Computed values

According to PET-OMAD-S (machine-learned potential), Sc4CdGa11 (Ama2) (far pair) has an interaction energy of the pair (negative for attraction) of 0.032 eV. According to DD-r²SCANH, As substituting for Se in Mg2CdZnSe4 (I-42m) (1 in 16) (remark: doubtful) has a calculated widest gap near the Fermi level of 1.797 eV, a net spin moment of the cell of 1 μB and a largest spin moment on one atom of 0.367 μB. At the DFT (PBEsol) level, neutral ruthenium on the palladium site (5-fold site) in La2Pd3RuGe4 (No. 115) (30-atom host supercell) shows a density of states within about 0.4 eV of the Fermi level of 0.535 states/eV per atom. According to r²SCAN+D4, ordered Mg0.2Zn0.8Se0.8Te0.2(100) (No. 44) (d_slab = 8.2 Å) (remark: doubtful: it includes the strain energy of another functional's geometry) has a surface energy of 0.49 J/m².